SiH3CH3 adsorbed on Si-terminated IrSi(011) (axes b < a < c); detailed balance with unit sticking on rev-vdW-DF2 (remark: this method missed its lab check on binding energies); log10 of the desorption rate constant in s⁻¹ (200 °C) 11.5; log10 of the desorption rate constant in s⁻¹ (300 °C) 12.1; log10 of the desorption rate constant in s⁻¹ (400 °C) 12.4
H/Si(001)-(2×1) (fully covered apart from the reacting sites), band of the rock of CH3 bonded to Ge (2 modes per cell) at the reacting site after the step SiH3CH3(g) → SiH3* + CH3* (at neighbouring atoms of two dimers in one row (bare Ge and bare Ge)), computational cell 2.4 nm² in area; DFT (PBEsol) (remark: not checked against measurements; the product may have lower forms; rough, from few k-points); infrared intensity (per cell, summed over both in-plane directions) 320 km/mol